First-principles data

PBEsol predicts that the band of the wag of SiH2 bonded to two Si (one mode per cell) at the reacting site after the step SiH2(g) → SiH2* (at the two atoms of one dimer (bare Si and bare Si)) on clean Si(001)-2×1 (2.4 nm² cell) (remark: not checked against measurements; the product may have lower forms) has an infrared intensity per cell for polarization perpendicular to the surface of 0.0 km/mol.
PBEsol gives the band of the antisymmetric deformation of CH3 bonded to C (mixed with the antisymmetric deformation of CH3 bonded to O; 2 modes per cell) at the reacting site after the step O-H* + Si(nPr)(OMe)3 → O-Si(nPr)(OMe)2* + MeOH on (101) surface of α-cristobalite SiO2 with 4.9 Q³ silanols/nm² (1.6 nm² cell) (remark: not checked against measurements; the product may have lower forms; rough, from few k-points) an absolute IR intensity A per cell (E ∥ surface, both directions summed) of 16 km/mol.